Calculated properties

| Formula | Symmetry | Method | Incompressibility [GPa] |
|---|---|---|---|
| MgY2ScN | P4/mmm | PBEsol | 82 |